Ag at an Mo site in a-Mo$_{2}$C, averaged over sites | RPBE on r2SCAN geometries (remark: not checked against measurements; a learned potential made the glass) | E$_{sub}$ (vs. bulk Ag and bulk Mo) 1.94 eV
Pt in place of one Ti atom 0.2 Å below the TiN(100) surface | r2SCAN+rVV10 on rescaled rev-vdW-DF2 geometries (remark: the same calculation in rev-vdW-DF2 missed its lab check on pure metals) | substitution energy E$_{sub}$ (Pt on the Ti site, elemental solid reference states) 5.46 eV | segregation energy relative to the equivalent site 4.2 Å below the surface (negative if this site is favored) -2.21 eV
Sn in place of one Ru atom 4.4 Å below the Ru(10-11) surface | RPBE on rescaled rev-vdW-DF2 geometries (remark: the same calculation in rev-vdW-DF2 missed its lab check on pure metals) | ΔE$_{sub}$ for host + α-Sn(s) → Sn-substituted host + Ru(s) 0.80 eV
one scandium atom incorporated on the aluminum sublattice of IrAl at 2.2 Å below the Al/Ir-terminated (110) face | r2SCAN+rVV10 on rescaled rev-vdW-DF2 geometries (remark: the same calculation in rev-vdW-DF2 missed its lab check on pure metals) | substitution energy E$_{sub}$ (Sc on the Al site, elemental solid reference states) 0.04 eV | segregation energy relative to the equivalent site 4.4 Å below the surface (negative if this site is favored) -0.01 eV